DFT results

Q: What does OFR2 give for MgPt2Zn3 (Cmmm)?
A: The DOS within ~0.4 eV of E_F is 0.320 states/eV per atom.

Q: What does OFR2 give for V5Ge (Cmmm, orthorhombic)?
A: The DOS within ~0.4 eV of E_F is 0.983 states/eV per atom.

Task: estimate the mBEEF result for La2CoAg3Si4 (C222, orthorhombic) (remark: not the ground state).
Answer: DOS within ~0.4 eV of E_F 0.306 states/eV per atom, near-E_F spin polarization -10.38 % and highest spin magnetic moment among all atomic sites 1.713 Bohr magnetons

Q: What does BEEF-vdW give for Y3PdLi2 (P4/mmm, tetragonal)?
A: The DOS within ~0.4 eV of E_F is 1.011 states/eV per atom.

Q: What does vdW-DF2 give for nickel disilicide (Cmce, orthorhombic)?
A: The DOS within ~0.4 eV of E_F is 0.356 states/eV per atom.

Task: estimate the rVV10 result for ordered ZrTe1.75Se0.25 (P3m1, trigonal).
Answer: DOS within ~0.4 eV of E_F 0.311 states/eV per atom, Hill-averaged shear modulus G_H 19.15 GPa, VRH Young's modulus 47.28 GPa, highest phonon frequency at q = 0 for the cell used in the calculation 212.1 cm^-1, energy of mixing ΔE_mix (reference states: ZrTe2 and ZrSe2, both in space group P-3m1) 4.371 meV per atom and ν (Hill average) 0.234

Q: What does PBEsol give for AgAu2SF2 (Immm, orthorhombic)?
A: The DOS within ~0.4 eV of E_F is 0.173 states/eV per atom and the highest phonon frequency at q = 0 for the cell used in the calculation is 338.8 cm^-1.

Q: What does HSEsol give for Ca2PtAuP2 (Amm2, orthorhombic)?
A: The DOS within ~0.4 eV of E_F is 0.197 states/eV per atom.

Task: estimate the r2SCAN result for CaIn2Zn2 (Fmmm).
Answer: DOS within ~0.4 eV of E_F 0.361 states/eV per atom and highest phonon frequency at q = 0 for the cell used in the calculation 235.6 cm^-1

Task: estimate the r2SCAN result for NiSbAs (P2_1/c, monoclinic) (on the lattice of IrSbAs).
Answer: DOS within ~0.4 eV of E_F 0.490 states/eV per atom

Task: estimate the r2SCAN result for ordered Pd3In1.5Ga0.5Tl (Cmmm, orthorhombic).
Answer: DOS within ~0.4 eV of E_F 0.329 states/eV per atom

Task: estimate the r2SCAN+D3(BJ) result for indium(III) antimonide (Cmcm, orthorhombic) (+3.6% biaxial strain in the (010) plane).
Answer: DOS within ~0.4 eV of E_F 0.411 states/eV per atom

Q: What does HSE06 give for WZr3Se4Te4 (P3m1, trigonal)?
A: The DOS within ~0.4 eV of E_F is 0.251 states/eV per atom.

Q: What does HSE12s give for Sr2Ag3In (Cm, monoclinic)?
A: The DOS within ~0.4 eV of E_F is 0.486 states/eV per atom.

Q: What does HSE06 give for Nb6Pt3CuNi2 (C2/m) (at 5 GPa)?
A: The DOS within ~0.4 eV of E_F is 0.480 states/eV per atom.

Task: estimate the HSE06 result for Sc3Bi2Se (C2/m).
Answer: DOS within ~0.4 eV of E_F 0.344 states/eV per atom

Task: estimate the HSEsol result for Rh3Pt6ZnCd2 (C2/m, monoclinic).
Answer: DOS within ~0.4 eV of E_F 0.571 states/eV per atom and energy of mixing ΔE_mix (reference states: RhPt2Zn and RhPt2Cd, both in space group Cmmm) 6.497 meV per atom

Experimentally, VPt3 (phase not stated) has an ordered moment of 1 μB (for V, 1.7 K, atomically ordered).
Q: What does rSCAN give for VPt3 (Fmmm, orthorhombic)?
A: The DOS within ~0.4 eV of E_F is 0.859 states/eV per atom, the near-E_F spin polarization is 37.00 % and the highest spin magnetic moment among all atomic sites is 1.277 Bohr magnetons.

Q: What does PBEsol give for Ba6NaCd2In3 (Immm, orthorhombic) (-1% biaxial strain in the (010) plane)?
A: The DOS within ~0.4 eV of E_F is 0.789 states/eV per atom, the strain energy is 0.786 meV per atom and the mean in-plane stress (negative in compression) is -0.349 GPa.

Q: What does OFR2 give for ZrNb3Ti4Ge4 (Amm2, orthorhombic)?
A: The DOS within ~0.4 eV of E_F is 0.680 states/eV per atom.

Task: estimate the PBEsol result for Ti3Ni2Ga (P4/mmm).
Answer: DOS within ~0.4 eV of E_F 1.071 states/eV per atom

Q: What does LDA give for PtAu (P4/mmm, tetragonal) (3 + 3 superlattice)?
A: The DOS within ~0.4 eV of E_F is 0.861 states/eV per atom.

Q: What does HSE06 give for TaW2N3 (P31m)?
A: The DOS within ~0.4 eV of E_F is 0.367 states/eV per atom.

Task: estimate the TASK result for MgMnPt2 (Pmmm, orthorhombic) (at 1.5 GPa).
Answer: DOS within ~0.4 eV of E_F 0.245 states/eV per atom and highest spin magnetic moment among all atomic sites 4.278 Bohr magnetons